We ran rev-vdW-DF2//r2SCAN+rVV10 on aniline adsorbed on bare rutile TiO2(110) (molecular adsorption, coverage 0.87 nm⁻²) (remark: depends on the slab's thickness) and found that its adsorption energy (negative if bound) is -1.55 eV.

When N(O)–N(O) in sapphire (Al2O3) (charge -1, spin 1/2, about C1 symmetry, nucleus: Al with 2 N at 1.84 to 1.99 Å and 4 O at 1.87 to 2.09 Å, 1.99 Å from the atom with the most spin) is calculated with DD-PBE0 on HSE06 geometries (remark: the isotropic part lacks core polarization), the isotropic ²⁷Al hyperfine coupling a is -34.2 MHz and the axial ²⁷Al hyperfine coupling b (A∥ = a + 2b) is 2.62 MHz.

When the transition state for MoCl5 + HOSiH2OSiH2OH → Mo(OSiH2OSiH2OH)Cl4 + HCl in the gas phase (doublet path; second reactant: a molecular model of a pair of neighbouring silanols; surface modeled: silica) is calculated with ωB97X-D3(BJ), the magnitude of the imaginary frequency is 1017 cm-1, the total Hirshfeld charge on the first reactant's atoms is 0.05 e and the net spin population on the first reactant's atoms is 0.99.

We ran r2SCAN meta-GGA on Fe(Ga)–Si(Ga) in wurtzite GaN in P6_3mc, No. 186 (q = +1, point group C1) and found that its mean distance from Si to 4 N neighbours (for the defect's Si) is 1.780 Å and its net spin moment is 5 μB.

When the aqueous equilibrium [Ti(OH)4(H2O)2] + C6H6O ⇌ [Ti(C6H5O)(OH)3(H2O)] + 2 H2O (ligand, in any protonation state: phenolate) is calculated with LC-ωPBE-D3(BJ)/SMD//B3LYP-D4 with no outer waters (remark: not checked against measurements, and ωB97M-V/SMD's mean absolute error on binding constants is 8.1 log units), the log10 of the equilibrium constant at 25 °C is 3.0.

We ran PBEsol (partly with r2SCAN force constants) + T-matrix and Boltzmann transport on O(i) in 4H-SiC (polytype 4H, defect charge -2, defect conc. 1E20/cm3, excl. free-carrier scattering, directional avg.) (remark: the same calculation in r2SCAN missed its lab check on dopants that give free carriers; the defect's scattering is probably a little low) and found that its lattice thermal conductivity at 300 K (free paths limited by boundaries to 20 nm) is 25.6 W/(m K), its lattice thermal conductivity at 300 K (free paths limited by boundaries to 100 nm) is 59.1 W/(m K) and its lattice thermal conductivity at 300 K (free paths limited by boundaries to 1000 nm) is 128 W/(m K).

When the electron-attachment-induced fragmentation of vapor-phase C2F3Cl into CFClCF⁻ and neutral F (parent molecule: chlorotrifluoroethylene) is calculated with CCSD(T)//ωB97X-D3(BJ) (remark: not checked against measurements), the thermochemical threshold energy at 0 K is 2.86 eV.

We ran HSE06 hybrid DFT on ZrO2 in the polar orthorhombic Pca2_1 structure with Y replacing 12.5% and Ti replacing 6.25% of the cations, charge-balanced by vacancies on 3.12% of the O sites (zero external stress, random alloy modelled by one Zr26Y4Ti2O62 SQS) (remark: not checked against measurements; the polar phase is strongly distorted) and found that its Hill bulk modulus is 202 GPa and its Hill shear modulus is 89 GPa.

When a shorted metal-ferroelectric-metal structure of Pca2_1 Hf0.5Zr0.5O2(001) with Ta-terminated TaN(111) as top and bottom electrodes (8 cation planes thick, ordered alloy, rock-salt TaN strained to fit the film, abrupt single-domain model, polarization counted from cubic fluorite, polarized from bottom to top, with one O moved from the film's outermost layer into the electrode at the top interface, one per 79 Å², neutral cell, planes counted from the interface that the polarization points away from) is calculated with r2SCAN+rVV10 (remark: not checked against measurements; an electrode reconstructed; the vacancy moved or changed its form; the defect is spread over several sites), the defect-induced band shift relative to the Fermi level in cation plane 1 is 0.00 eV, the defect-induced band shift relative to the Fermi level in cation plane 2 is -0.03 eV, the defect-induced band shift relative to the Fermi level in cation plane 3 is -0.06 eV, the defect-induced band shift relative to the Fermi level in cation plane 4 is -0.09 eV, the defect-induced band shift relative to the Fermi level in cation plane 5 is -0.11 eV and the defect-induced band shift relative to the Fermi level in cation plane 6 is -0.13 eV.

We ran r2SCAN+rVV10 on the reaction ZnEt2 → ZnEt* + Et* (dissociative adsorption) on bare β-Si3N4(0001) (1.50 nm² cell) (remark: charges from the smooth valence density) and found that its total Bader charge of the atoms that came from the gas (with the products adsorbed) is -0.06 e.

When an O atom (bonded to 1 In and 2 Zn; 2.82 Å from the defect) at interstitial H (charge -1; as H on metal; nearest metals In at 1.9 Å, In at 2.3 Å, Zn at 2.6 Å, Zn at 2.9 Å and In at 3.2 Å) in amorphous indium-zinc oxide (5:1 In:Zn) is calculated with LAK on r2SCAN geometries (remark: such values missed their lab check; a learned potential made the glass; usually not the lowest form at this charge), the quadrupole coupling C_Q of ¹⁷O is 3.01 MHz.

We ran HISS on an O vacancy with added H near the interface of amorphous HfO2 on amorphous InGa3Zn2O8 (0.2 Å into the amorphous HfO2 from interface 1) (remark: one site in one model; shallow levels aren't counted; the passivant doesn't stay bonded at the defect; its depth differs with its charge) and found that its stable charge across the gap of amorphous InGa3Zn2O8 is 3 e.

We ran scalar-relativistic PBE0 on the isolated neutral Ta–Pt diatomic system (head-on impact, CM-frame energies, lowest electronic state obtained) (remark: not checked against measurements; lacks spin-orbit coupling, which matters here) and found that its distance of closest approach (at 1 eV) is 1.773 Å, its distance of closest approach (at 3 eV) is 1.722 Å, its distance of closest approach (at 10 eV) is 1.609 Å, its distance of closest approach (at 30 eV) is 1.441 Å and its distance of closest approach (at 100 eV) is 1.213 Å.

We ran r2SCAN+rVV10 on the (0001) face of low quartz (SiO2), initially adsorbate-free and closed by Si–O–Si linkages, with HCl adsorbed to an areal density of 4.9 nm⁻² (1.44 nm² supercell) (remark: a rebuilt layer, which a real surface needn't reach; from a provisional projection) and found that its mean ICOHP of the intact back bonds to Si before the modification (surface O bonded to 1 H of the added atoms) is -9.01 eV and its mean ICOHP of the intact back bonds to Si after the modification (surface O bonded to 1 H of the added atoms) is -9.20 eV.

When V on Si's site at the Lomer edge dislocation in Si in Fd-3m (Burgers vector 1/2⟨110⟩, line along ⟨110⟩, glide plane (001), core structure: 5/7 ring, one defect per 15.4 Å of line) is calculated with r2SCAN meta-GGA (remark: not checked against measurements; the crystal between the cell's cores is strongly sheared), the transition level above the bulk valence band (0/-1, in the bulk) is 0.10 eV.

We ran CCSD(T)//ωB97X-D3(BJ) on the gas-phase dissociation Mo(O)Et → MoO + C2H5 (remark: not checked against measurements; some of this molecule's thresholds have a large triples correction) and found that its bond dissociation energy at 0 K is 2.74 eV.